Simulation summary

* SnGe8C (space group R3m): PET-MAD-S 1.6 (machine-learned potential) c44 35.22 GPa, ν_VRH 0.261, empirical Vickers hardness estimate 5.760 GPa, longitudinal acoustic velocity (polycrystalline average) 4.669 km/s, shear sound speed (polycrystalline) 2.654 km/s, elastic Debye temperature θD 314.3 K
* (11-20)-oriented ordered Ag3In0.5Al0.5 surface (space group R-3), slab thickness = 7.6 Å: r2SCAN meta-GGA mean distance to the closest neighbouring atom 2.680 Å, film thickness t from the outermost nuclear positions 6.053 Å, closest atom–atom distance 2.570 Å